Simulation summary

| formula | symmetry | theory | average volume per atom [Å³ per atom] |
|---|---|---|---|
| Ba2HgBi2 | Immm | r2SCAN+rVV10 | 39 |